When the Nb–Cl complex (Nb_Zr–Cl_O) in m-ZrO₂ (charge -2, on the O site with 3 Zr at 2.05 to 2.16 Å, atom: Cl with 3 Zr at 2.45 to 3.27 Å, 1 Nb at 2.46 Å and 8 O at 2.67 to 3.14 Å, part of the defect) is calculated with PBEsol ΔSCF on r2SCAN geometries (remark: such values missed their lab check, which had only other elements), the Cl 2p core-level shift with respect to Cl_O in the +1 charge state is -0.86 eV. When the Cl–B complex (Cl_C–B_C) in 4H-SiC (4H polytype, charge 0, on the C site with 4 Si at 1.88 to 1.90 Å and the C site with 4 Si at 1.89 Å, atom: Cl with 4 Si at 2.22 to 2.60 Å, part of the defect) is calculated with r2SCAN ΔSCF (remark: such values missed their lab check, which had only other elements), the Cl 2p core-level shift with respect to Cl_C in the +3 charge state is -1.65 eV, the initial-state term of ΔE_B(Cl 2p) (reference: Cl on the C site, defect charge +3) is -1.66 eV and the final-state component of the Cl 2p CLS (vs. Cl_C with q = +3) is 0.01 eV. When the N–Cl complex (N_O–Cl_O) in Cu₂O (Pn3̄m) (charge 0, atom: Cl with 4 Cu at 2.14 to 2.80 Å, part of the defect) is calculated with HSE06 ΔSCF on r2SCAN geometries (remark: such values missed their lab check, which had only other elements), the Cl 2p core-level shift with respect to Cl_O in the +1 charge state is -1.52 eV. We ran HSE06 ΔSCF on r2SCAN geometries on Ca on Al's site next to Cl on O's site in α-Al2O3 (R-3c) (charge 0, atom: Cl with 3 Al at 2.13 to 2.24 Å, 1 Ca at 2.49 Å and 5 O at 2.70 to 2.73 Å, part of the defect) (remark: such values missed their lab check, which had only other elements) and found that its Cl 2p core-level shift with respect to Cl_O in the +1 charge state is -0.82 eV.